{"compound": "MoS₃ (molybdenum(VI) sulfide)", "space_group": "Imma, #74", "method": "PBEsol+DMFT", "max. long-lived d moment (PM state) [Bohr magnetons]": 0.370, "maximum instantaneous local moment of a d shell [Bohr magnetons]": 1.809, "quasi-particle mass in units of the bare band mass": 1.261}
{"compound": "Cr₅Ta₃", "space_group": "Cmmm, #65", "system": "uniaxial [010] strain of +1.5%", "method": "GGA-PBEsol", "calculated E_gap [eV]": 0.00}
{"compound": "BiInCs₂I₆", "space_group": "Fm-3m, #225", "system": "(111) in-plane biaxial strain of +1.5%", "method": "LDA", "V/N [Å^3/atom]": 45.4}
{"compound": "PtCo₂IrSi₄", "space_group": "Pmmm, #47", "method": "PBEsol+DMFT", "calculated E_gap [eV]": 0.00}
{"compound": "PdFeZr₂", "space_group": "P4/mmm, #123", "system": "all spins aligned parallel", "method": "HSE", "remark": "doubtful", "net magnetic moment μ [μ_B/atom]": 0.24}
{"compound": "VZrS₂", "space_group": "Pmma, #51", "method": "r²SCAN", "ρ [g/cm³]": 5.142, "average nearest-neighbor distance [Å]": 2.535, "a [Å]": 6.593, "length of lattice vector b [Å]": 3.418, "lattice constant c [Å]": 5.911, "mean bond length between the V site and its 6 nearest neighbours [Å]": 2.526}
{"compound": "MgZn3S2Se2", "space_group": "R3m", "method": "PBE0", "calculated E_gap [eV]": 3.46}
{"compound": "Zn₅Hg₃S₅Se₃", "space_group": "P3m1, #156", "method": "Stillinger-Weber (force field)", "VRH shear modulus G [GPa]": 26.63, "Young's modulus (Voigt–Reuss–Hill average) [GPa]": 71.51, "elastic stiffness coefficient c11 [GPa]": 108.9, "elastic stiffness coefficient c12 [GPa]": 56.95, "elastic stiffness coefficient c13 [GPa]": 56.41, "elastic stiffness coefficient c33 [GPa]": 125.4}